First-principles data

With DFT (r2SCAN), we obtain for the (100) facet of ThGe$_{2}$ (thorium digermanide) (Cmmm, No. 65) (film thickness 8.0 Å) a workfunction of 4.09 eV.
With DFT (PBEsol), we obtain for a (111) thin film of Nb (niobium) (approximately 8 Å thick) a workfunction of 3.84 eV.
Calculations on the (001) facet of CuAl$_{2}$ (Immm, No. 71) (film thickness 12.4 Å) with RPBE yield a workfunction of 3.86 eV.
With WC, we obtain for the (10$\bar{1}$0) facet of Zr$_{2}$HfN$_{3}$ (P$\bar{3}$m1, No. 164) (film thickness 5.5 Å) a workfunction of 3.35 eV.
Calculations on the neutral Te vacancy in a sheet of TiSTe (supercell of 36 atoms at an in-plane biaxial strain of +3%) with AM05 (remark: doubtful) yield a workfunction of 4.91 eV.
Calculations on the (001) facet of Ni$_{3}$Sb$_{4}$ (C2/m, No. 12) (film thickness 15.7 Å) with DFT (PBEsol) yield a workfunction of 4.48 eV.
With DFT (LDA), we obtain for the (11$\bar{2}$0) facet of hexagonal molybdenum phosphide (film thickness 8.0 Å) a workfunction of 4.76 eV.
With DFT (PBE), we obtain for the (100) facet of Pd$_{2}$PbAs$_{2}$ (P4/nmm, No. 129) (film thickness 8.8 Å) a workfunction of 4.57 eV.